Calculated properties

* PdPt5Ge3 (space group Amm2): HISS (remark: doubtful: the cell and its end members may not have kept one structure) alloy formation enthalpy from the P-62m parent compounds Pt2Ge and Pd2Ge -25.42 meV/atom